{"compound": "Ru: the Ru(0001) surface with 3 N and 3 H added, and 1 Ru removed, structure 028285", "method": "r2SCAN", "E − E_initial [eV]": -1.42}
{"compound": "YAlO3", "space_group": "R-3c", "method": "G₀W₀@r²SCAN", "lowest direct QP gap from one-shot GW starting from r2SCAN [eV]": 7.77, "E_g,dir − E_g (G0W0 on r2SCAN) [eV]": 0.04}
{"compound": "SnS co-doped with 10^20.1 cm⁻³ Na and 10^19.8 cm⁻³ Sb and grown at 420 °C with an anion share of 1", "method": "VASP (PBEsol with hybrid band edges)", "common logarithm of the number of holes per cubic centimeter": 19.80, "acceptor depth [eV]": 0.00140, "log₁₀ solid solubility (cm⁻³)": 20.20, "supersaturation Δμ [eV]": -0.0485}
{"compound": "Ba3Lu2O5Se", "space_group": "P4/mmm, #123", "method": "PBEsol", "magnetization M [μB/atom]": 0.00}
{"compound": "niobium-doped WSe2 with a dopant concentration of 10^20.5 cm⁻³, annealed at 425 °C after growth at 1100 °C, an anion share of 0.3 and a hydrogen partial pressure of 10^−3.5 bar", "method": "HSE06 with charged-cell correction", "acceptor depth [eV]": 0.139}
{"compound": "RaBeSe2", "space_group": "C2/c, #15", "system": "(111) surface plane", "method": "r²SCAN+rVV10", "surface energy σ [J/m2]": 0.43}
{"compound": "ReO(PO4)", "space_group": "P4/n, #85", "method": "r2SCAN", "atomic volume [Å³ per atom]": 11.8}
{"compound": "Y3SbAs2", "space_group": "P-3m1, #164", "method": "r²SCAN+rVV10", "density ρ [g/cm³]": 5.72, "decomposition energy (negative if stable) [meV/atom]": 17, "cohesive energy (E_coh) [eV atom⁻¹]": 5.33, "Fermi-level density of states [per eV per atom]": 0.11}